First-principles data

Within r²SCAN+rVV10, monoclinic Hg3USe2Cl6 [C2/m] is found to have an effective density of states at the valence band edge at room temperature of 7e+20 cm⁻³, a VB1–VB2 splitting in the spin channel of the VBM of 0.07 eV and a depth of the opposite-spin valence-band top below the VBM of 1.47 eV.
Within r²SCAN+rVV10, Tl2NbOCl5 [I4mm] is found to have a VB1–VB2 splitting of 0.04 eV.
rhombohedral NaB6C6N12H30I [R-3] was studied in r²SCAN+rVV10, where its per-atom electron population of the occupied H(1s) states equals 0.7, its band center ε_1s − E_VBM of occupied H states equals -4.86 eV, its per-atom electron population of the occupied I(5p) states equals 5.6 and its band center ε_5p − E_VBM of occupied I states equals -0.21 eV.
orthorhombic Sr2PtCu2 [Immm] was studied in r2SCAN, where its real part of the dielectric function at 633 nm equals -2.0 and its imaginary part of the dielectric function at 633 nm equals 8.9.
Within r2SCAN, Cu6InGe [Pmm2] is found to have a nearest-neighbour spacing d(Cu–Cu) of 2.54 angstrom, a dNN(Cu–Ge) of 2.59 angstrom and a dNN(Cu–In) of 2.67 angstrom.
Within r2SCAN, Y6MnSn2S14 [P3] is found to have a dNN(Sn–S) of 2.37 angstrom, a dNN(Mn–S) of 2.52 angstrom and a dNN(Y–S) of 2.71 angstrom.
Within r2SCAN, monoclinic La5Ni5Cu2 [C2/m] is found to have a density of states at the Fermi energy of 0.70 per eV per atom.
Within r²SCAN+rVV10 shifted to the HSE06 gap, C4H12F2Ga2N2O8P2 [P-1] is found to have a long-wavelength refractive index of 1.61, an ion-clamped dielectric constant of 2.60, a real part of the complex refractive index at 589 nm of 1.62, a static electronic birefringence of 0.011, an optical birefringence at 589 nm of 0.011 and an Abbe no. of 82.
Within r²SCAN+rVV10, (O2)RuF5 [Immm] is found to have a principal EFG component Vzz at the Ru site of 23.0 ×10²¹ V/m², an asymmetry parameter of the electric field gradient at Ru of 0.01, a magnitude of the Ru quadrupole coupling constant of 256 MHz, a maximum ruthenium nuclear quadrupole resonance (NQR) frequency of 76.9 MHz, a principal EFG component Vzz at the O site of 12.6 ×10²¹ V/m² and an asymmetry parameter of the electric field gradient at O of 0.14.
Within r2SCAN, hexagonal Ta2Fe3Pt [P6_3/mmc] is found to have a density of states at the Fermi level with spin-orbit coupling of 0.93 per eV per atom and a spin-orbit-corrected cohesive energy E_coh of 5.89 eV per atom.
Within r2SCAN, cubic Mg2AuGa [Fm-3m] is found to have an atomic volume of 18 Å^3/atom.
orthorhombic TlGdMnSe3 [Cmcm] was studied in r²SCAN+rVV10, where its calculated electronic band gap equals 1.8 eV.